The point defect Zn<sub>In</sub> in indium gallium zinc oxide (P2/m, no. 10) (ordered cation distribution, stable (not metastable) configuration for each charge state) was studied in r²SCAN (remark: not checked against measurements), where its lowest diagonal component of the elastic dipole tensor in its principal axes, for charge state -1 and a Fermi level at the valence band edge (positive if it swells the crystal) equals -7.4 eV, its intermediate principal double-force moment of the defect (elastic dipole, positive = expansive), charge -1, Fermi level at the top of the valence band equals -5.7 eV and its largest eigenvalue of the defect force-dipole tensor at charge -1, with the Fermi level at the valence band edge (positive when the defect expands the lattice) equals -4.8 eV.